With DD-PBE0 on HSE06 geometries, we obtain for Mg on Al's site in α-Al2O3 (R-3c) (charge +1, spin 1, about C1 symmetry, nucleus: Al with 6 O at 1.83 to 1.99 Å, 6.31 Å from the atom with the most spin) a ²⁷Al C_Q of -2.53 MHz and a Voronoi spin population of the atom of -0.009 electrons.